First-principles data

1. diamond-cubic Ge (Fd$\bar{3}$m), complex formed by N on a lattice site and an O interstitial defect, charge state -1, C1 symmetry, experimental lattice parameters: r2SCAN average O–Ge bond length (2 bonds of the defect O, 64-site supercell, single k-point) 1.778 angstrom, average N–Ge bond length (3 bonds of the defect N, 64-site supercell, single k-point) 1.920 angstrom, total magnetic moment (spin contribution) 0 μB